First-principles data

Calculations on an O atom (bonded to 3 Ga; 3.28 Å from the defect) at interstitial H (charge -1; as a hydroxyl; nearest metals Ga at 2.2 Å, Ga at 2.3 Å, In at 2.7 Å, Ga at 3.3 Å and Ga at 3.6 Å) in amorphous In-Ga oxide (In:Ga = 1:5) with LAK on r²SCAN geometries (remark: such values missed their lab check; a learned potential made the glass; the structure isn't a minimum in HSE06; it may ionize in a larger cell; metals trap two of the electrons, and in HSE06 such forms are almost never as stable as charge +1) yield a quadrupole coupling C_Q of ¹⁷O of 5.30 MHz. With r²SCAN-D4//ωB97X-D3(BJ), we obtain for the gas-phase dissociative electron attachment e⁻ + S(OEt)2 → S(OEt) + OEt⁻ (remark: not checked against measurements) a thermochemical threshold energy at 0 K of 0.98 eV. With RPBE on rescaled r²SCAN geometries, we obtain for a free-standing 1.45 nm thick (010) film of PtSi (platinum silicide) (space group Pnma, No. 62) (at 300 K, for charge transport in the [001] direction in a slab of 8 atomic planes) (remark: not checked against measurements) a ballistic conductance per width (Fermi level shifted by -0.2 eV) of 5.35 G₀/nm, a ballistic conductance per width (Fermi level shifted by -0.1 eV) of 6.07 G₀/nm, a ballistic conductance per width (Fermi level shifted by +0.1 eV) of 6.25 G₀/nm and a ballistic conductance per width (Fermi level shifted by +0.2 eV) of 5.96 G₀/nm. With HISS, we obtain for a near-interfacial O_i defect in the SiO2-on-4H-SiC(11-20) structure (depth 3.5 Å in amorphous SiO2 measured from interface 1, bonds to 1 O and 1 Si in the +1 charge state and to 2 Si in the -2 state) (remark: one site in one model; shallow levels aren't counted; its depth differs with its charge) a stable charge with the Fermi level at the VBM of 4H-SiC of 0.00 e and a stable charge with the Fermi level at the CBM of 4H-SiC of -2 e. With RPBE//rev-vdW-DF2, we obtain for the Rh(hexafluoroacetylacetonate)(CO)2 fragment on Rh(100) (hfac: hexafluoroacetylacetonate) (remark: the same calculation in rev-vdW-DF2 missed its lab check) an adsorption energy (negative if bound) of -1.37 eV and a formation energy (against Rh(s), CH4(g), H2O(g), HF(g) and H2(g)) of 14.17 eV. With r²SCAN on HSE06 geometries, we obtain for the Ga-Li pair (Ga_Mg–Li_Mg) in rock-salt magnesium oxide (charge -1, spin 1/2, about C2v symmetry, nucleus: Ga with 4 O at 2.03 to 2.19 Å, part of the defect and with the most spin) (remark: this charge is never the stable one) a quadrupole coupling eQVzz/h of ⁶⁹Ga of 9.20 MHz and a net spin on the atom (in its Voronoi cell) of 0.391 electrons. With r²SCAN+rVV10, we obtain for the reaction O-Ga(NMe2)2* + H2O → O-Ga(NMe2)(OH)* + HNMe2 (co-reactant's ligand exchange; following O-H* + Ga(NMe2)3 → O-Ga(NMe2)2* + HNMe2; the grafted Ga is bonded to one O and one OH of the surface) on hydroxylated rutile SnO2(110) with 4.7 terminal OH and 4.7 bridging OH per nm² (A = 1.29 nm² per surface cell) (remark: other bonds change too; sensitive to the slab's thickness; the reference surface relaxed to a lower form; the starting surface has a lower form; the surface rearranged as it relaxed) a zero-point correction to the transition-state energy (relative to the separated reactants) of -0.08 eV and a zero-point correction to the reaction energy (from the separated reactants to the separated products) of -0.01 eV. With DFT (r2SCAN), we obtain for Ru at the Ga position in cubic gallium arsenide (most stable configuration of each charge state) a relaxation volume (charge 0) of -3.0 Å³, a slope of the formation energy with tensile biaxial strain in the (001) plane (charge 0, minimum over orientations) of -19 meV/%, a slope of the formation energy with tensile biaxial strain in the (001) plane (charge 0, maximum over orientations) of 32 meV/%, a slope of the formation energy with tensile strain under uniaxial stress along [110] (charge 0, minimum over orientations) of -42 meV/% and a slope of the formation energy with tensile strain under uniaxial stress along [110] (charge 0, maximum over orientations) of 24 meV/%. With harmonic transition-state theory on rev-vdW-DF2, we obtain for CH3CH(CH3)OH(ads) → CH3C(CH3)OH(ads) + H(ads) on Ru(0001) at a CH2CHCH2 precoverage of 2.9 nm⁻² (in-plane cell area 1.02 nm²) (remark: this method missed its lab check on clean surfaces' barriers; any barrier to entering the layer is left out; may be too fast, as any rise to the separated fragments isn't counted) a log10 of the reaction probability per collision from the gas (300 °C, if the layer doesn't block it) of -6.2. Calculations on 4H-SiC (space group P6₃mc) with 1.56% of the Si atoms replaced by V (7.6×10²⁰ cm⁻³) (uncharged dopants in a regular array, each on a quasi-cubic site next to 4 carbon atoms, r2SCAN lattice as before doping, mirror-only site symmetry, SOC ignored) with DFT (r2SCAN) (remark: not checked against measurements; another form is close in energy, and other methods may prefer it) yield a theoretical mean energy of the lowest majority-spin impurity band in the gap (above the valence band edge) of 1.11 eV, a theoretical bottom of the lowest majority-spin impurity band in the gap (above the valence band edge) of 1.08 eV, a theoretical top of the lowest majority-spin impurity band in the gap (above the valence band edge) of 1.15 eV, a filling of the lowest majority-spin impurity band in the gap of 100 %, a share on V of the lowest majority-spin impurity band in the gap of 82 % and a share on V's neighbors of the lowest majority-spin impurity band in the gap of 4 %. With hybrid DFT (HSE06), we obtain for the F-Mg pair (F_N–Mg_Ga) in hexagonal gallium nitride (most stable configuration of each charge state) (remark: not checked against measurements) a lowest principal value of the elastic dipole (positive if it expands the crystal) (charge +1, Fermi level at the valence band top) of 6.8 eV, a middle principal value of the elastic dipole (positive if it expands the crystal) (charge +1, Fermi level at the valence band top) of 9.7 eV and a highest principal value of the elastic dipole (positive if it expands the crystal) (charge +1, Fermi level at the valence band top) of 10.9 eV. With DD-PBE0 on HSE06 geometries, we obtain for the Sn-H pair (Sn_Ge–H_i) in alpha-germanium (at the measured lattice, charge 0, spin 1/2, about C3v symmetry, nucleus: Sn with 4 Ge at 2.60 to 2.84 Å, part of the defect and with the most spin) (remark: this charge is never the stable one; sensitive to the k-mesh) a net spin on the atom (in its Voronoi cell) of 0.237 electrons.